Q: What does r2SCAN give for AgAl (space group P4/nmm)?
A: The interband ε2 (0.5 eV) is 37, the interband ε2 (0.75 eV) is 40, the interband ε2 (1 eV) is 46, the interband ε2 (1.25 eV) is 49, the interband ε2 (1.5 eV) is 30 and the interband ε2 (2 eV) is 19.

Task: estimate the r2SCAN result for MgZr4Se8 (space group C2/m, no. 12).
Answer: interband ε2 (3 eV) 3.9 and interband ε2 (5 eV) 11

Task: estimate the r2SCAN result for MgIr4Si6 (space group I-42m, no. 121).
Answer: interband ε2 (0.5 eV) 14, interband ε2 (0.75 eV) 17, interband ε2 (1 eV) 16, interband ε2 (1.25 eV) 9.7, interband ε2 (1.5 eV) 8.5 and interband ε2 (2 eV) 7.9

Task: estimate the r2SCAN result for Pd3Te2Se2 (space group C2/m).
Answer: interband ε2 (3 eV) 4.9 and interband ε2 (5 eV) 4.5

Q: What does r2SCAN give for LaRh2B2 (space group I4/mmm, no. 139)?
A: The interband ε2 (0.5 eV) is 12, the interband ε2 (0.75 eV) is 12, the interband ε2 (1 eV) is 18, the interband ε2 (1.25 eV) is 20, the interband ε2 (1.5 eV) is 19 and the interband ε2 (2 eV) is 15.

Q: What does r2SCAN give for Sc3TiIr4 (space group P4/mmm, no. 123)?
A: The interband ε2 (3 eV) is 15 and the interband ε2 (5 eV) is 16.

Q: What does r2SCAN give for Mg2Ir2Ga (space group Immm, no. 71)?
A: The interband ε2 (0.5 eV) is 22, the interband ε2 (0.75 eV) is 22, the interband ε2 (1 eV) is 22, the interband ε2 (1.25 eV) is 26, the interband ε2 (1.5 eV) is 25 and the interband ε2 (2 eV) is 18.

Q: What does r2SCAN give for MgNi6Si6 (space group P6/mmm, no. 191)?
A: The interband ε2 (0.5 eV) is 51, the interband ε2 (0.75 eV) is 50, the interband ε2 (1 eV) is 25, the interband ε2 (1.25 eV) is 21, the interband ε2 (1.5 eV) is 24 and the interband ε2 (2 eV) is 17.

Task: estimate the r2SCAN result for Sr2PdAg3 (space group Pmm2, no. 25).
Answer: interband ε2 (0.5 eV) 17, interband ε2 (0.75 eV) 8.4, interband ε2 (1 eV) 7.7, interband ε2 (1.25 eV) 16, interband ε2 (1.5 eV) 15 and interband ε2 (2 eV) 13

Task: estimate the r2SCAN result for AuZr6N4 (space group Cmcm, no. 63).
Answer: interband ε2 (3 eV) 9.6 and interband ε2 (5 eV) 6.5

Q: What does r2SCAN give for Ba2ScPd3As4 (space group P-4m2, no. 115)?
A: The interband ε2 (3 eV) is 9.9 and the interband ε2 (5 eV) is 7.0.

Q: What does r2SCAN give for Pd2RhSn (space group I-4m2)?
A: The interband ε2 (0.5 eV) is 52, the interband ε2 (0.75 eV) is 39, the interband ε2 (1 eV) is 27, the interband ε2 (1.25 eV) is 27, the interband ε2 (1.5 eV) is 23 and the interband ε2 (2 eV) is 20.